{"compound": "(100)-oriented Sc2GeS4 surface", "space_group": "Pnma, #62", "system": "S termination above Ge, from the bulk band edges", "method": "r²SCAN", "ionization potential [eV]": 5.40}
{"compound": "yttrium nickel silicide YNi2Si", "space_group": "Pnma, #62", "system": "isolated Ba impurity", "method": "r²SCAN", "remark": "it replaces Y; with a chemical potential of -0.67 eV for the replaced atom", "heat of solution from its element [eV]": 2.05}